Formula  Symmetry  Functional  Result
CuFeF6  R32, rhombohedral  r2SCAN+U  gain of the lowest order found, collinear or not, over the try's own 0.0 meV per magnetic atom; gain of a non-collinear order with the crystal held 0.0 meV per magnetic atom; gain of a non-collinear order over the lowest collinear one 0.0 meV per magnetic atom; gain of a non-coplanar order over the lowest flat or collinear one 0.0 meV per magnetic atom; lead of the lowest order, collinear or not, over parallel spins 176 meV per magnetic atom; magnetisation with spins free to turn 0.00 T
TiMo2Ga  Fm-3m, cubic  r2SCAN  density 8.35 g/cm³; cohesive energy 4.62 eV/atom; states at Fermi level 1.164 per eV per atom
Ti4BeN2  Cmcm, orthorhombic  r2SCAN  net magnetic moment 0.00 μB per atom
LiYZrON2  R3m  r2SCAN+rVV10  net magnetic moment 0.00 μB per atom